Task: estimate the rev-vdW-DF2//r2SCAN+rVV10 result for Hf(OiPr)4 adsorbed on amorphous SiO2 with 4.1 OH per nm² (adsorbed as the whole molecule, 0.34 per square nanometre) (remark: the same calculation in r2SCAN+rVV10 missed its lab check; one small patch, and a learned potential made the glass; counts from the monomer, though the vapour can be largely dimers; the surface is metastable, as it has a lower form; at best metastable, as a reacted form is lower in r2SCAN+rVV10).
Answer: adsorption energy E_ads (negative = exothermic) -1.44 eV

Task: estimate the r2SCAN+rVV10//rev-vdW-DF2 result for HN(CH3)2 adsorbed on Si-terminated C49-TiSi2(021) (axes a < c < b) (remark: the same calculation in rev-vdW-DF2 missed its lab check).
Answer: E_ads (negative if bound) -1.24 eV and formation energy relative to CH₄(g), NH₃(g) and H₂(g) 0.87 eV

Q: What does rev-vdW-DF2 give for AlH₂Cl* on Al-terminated RuAl(100) (remark: this method missed its lab check)?
A: The E_ads (negative if bound) is -2.43 eV and the formation energy relative to Al(s), HCl(g) and H₂(g) is -2.61 eV.

Task: estimate the vdW-DF2 result for SiMe3Cl adsorbed on bare Rh(111) (coverage 1.01 per nm², intact) (remark: the same calculation in r2SCAN+rVV10 missed its lab check; at best metastable, as a reacted form is lower in r2SCAN+rVV10).
Answer: adsorption energy E_ads (negative = exothermic) -0.51 eV

Task: estimate the optB88-vdW//rev-vdW-DF2 result for SiBr3Cl adsorbed on Si-terminated ZrSi2(021) (axes c < a < b) (remark: the same calculation in rev-vdW-DF2 missed its lab check).
Answer: E_ads (negative if bound) -0.60 eV and formation energy relative to HCl(g), SiH₄(g), HBr(g) and H₂(g) -3.72 eV

Q: What does rev-vdW-DF2 give for (3-aminopropyl)triethoxysilane adsorbed on Mo(110), with half a layer of O in threefold hollows (2×1) (adsorbed as the whole molecule, 0.55 per square nanometre) (remark: not checked against measurements)?
A: The adsorption energy E_ads (negative = exothermic) is -2.00 eV.

Q: What does HSE06-D3//r2SCAN+rVV10 give for HNEtMe adsorbed on Si0.5Ge0.5(100)-(2×1), with one H on each dimer atom (adsorbed as the whole molecule, 0.82 per square nanometre) (remark: not checked against measurements; one random arrangement of the alloy)?
A: The adsorption energy E_ads (negative = exothermic) is -0.41 eV.

Task: estimate the RPBE-D3//r2SCAN+rVV10 result for Mo(C₆H₆)₂ on am-Al₂O₃ with a surface OH concentration of 7.2×10¹⁴ cm⁻² (adsorbed as the whole molecule, 0.90 per square nanometre) (remark: not checked against measurements; one small patch, and a learned potential made the glass; the surface is metastable, as it has a lower form).
Answer: adsorption energy E_ads (negative = exothermic) -0.94 eV

Task: estimate the rev-vdW-DF2 result for H₂O on clean Cu(110) (adsorbed as the whole molecule, 0.93 per square nanometre) (remark: the same calculation in r2SCAN+rVV10 missed its lab check).
Answer: adsorption energy E_ads (negative = exothermic) -0.47 eV

Task: estimate the RPA@PBEsol//r2SCAN+rVV10 result for H2O adsorbed on hydroxylated wurtzite ZnO(10-10), with 3.0 terminal OH, 3.0 bridging OH and 3.0 H2O per nm² (adsorbed as the whole molecule, 0.75 per square nanometre) (remark: not checked against measurements).
Answer: adsorption energy E_ads (negative = exothermic) -0.44 eV

Q: What does RPBE-D3//r2SCAN+rVV10 give for chlorine adatom on a free-standing WSe₂ monolayer (areal density of adsorbates: 0.66 nm⁻²) (remark: not checked against measurements)?
A: The adsorption energy E_ads (negative = exothermic) is -1.03 eV and the adsorption energy relative to ½ Cl₂ is 0.26 eV.

Q: What does rev-vdW-DF2//r2SCAN+rVV10 give for HBr adsorbed on GaN(0001) with OH on 3/4 of the top Ga atoms and H₂O on the remaining 1/4 (adsorbed as the whole molecule, 0.95 per square nanometre) (remark: not checked against measurements; the slab has an unscreened polarization field; the surface is metastable, as it has a lower form; at best metastable, as a reacted form is lower in r2SCAN+rVV10)?
A: The adsorption energy E_ads (negative = exothermic) is -0.21 eV.

Q: What does RPBE-D3//r2SCAN+rVV10 give for hydroxylated anatase TiO₂(001) (4.7 terminal OH per nm²) with adsorbed SiHCl₃ (adsorbed as the whole molecule, 0.78 per square nanometre) (remark: not checked against measurements; distant slab atoms move, so it may depend on the cell's size; the real surface's reconstruction is left out)?
A: The adsorption energy E_ads (negative = exothermic) is -0.30 eV.

Q: What does optB88-vdW//rev-vdW-DF2 give for AlH₃* on Al-terminated Al₃Ti(110) (remark: the same calculation in rev-vdW-DF2 missed its lab check)?
A: The E_ads (negative if bound) is -1.87 eV and the formation energy using bulk aluminum and the gas-phase H₂ molecule as references is -0.66 eV.

Q: What does RPBE//rev-vdW-DF2 give for SiI₃N(CH₃)₂ surface species on an MoSi₂(112) slab (tetragonal, Si-terminated) (remark: the same calculation in rev-vdW-DF2 missed its lab check)?
A: The E_ads (negative if bound) is 0.45 eV and the ΔE_f (references: CH₄(g), NH₃(g), SiH₄(g), HI(g), H₂(g)) is 0.66 eV.

Task: estimate the optB88-vdW//rev-vdW-DF2 result for O₂/Ru(0001) with 1.9 acac nm⁻² preadsorbed (1.59 nm² cell, acac: acetylacetonate) (remark: the same calculation in rev-vdW-DF2 missed its lab check on clean surfaces; an adsorbed state may be short-lived).
Answer: E_ads (negative if bound) -2.54 eV